DFT results

- AlAs0.8125P0.1875–AlAs0.375P0.625 heterointerface on GaP(001): HSE06 + SOC electron barrier from the first layer into the second -0.0601 eV, hole barrier from the first layer into the second 0.280 eV, computed first layer's gap 1.68 eV, computed second layer's gap 1.90 eV
- In0.375Ga0.625As/In0.8125Ga0.1875As0.6875P0.3125 on InP(001): HSE06 + SOC electron barrier from the first layer into the second 0.0164 eV, hole barrier from the first layer into the second 0.110 eV, computed first layer's gap 0.602 eV, computed second layer's gap 0.728 eV